Simulation summary

DFT-PBEsol run on GB diffusion of Zn in the Σ5 (210)[001] symmetric tilt GB of fcc Cu (remark: the same calculation in r2SCAN missed its lab check) finished: segregation energy from its most stable site in bulk Cu (negative if bound) = -0.17 eV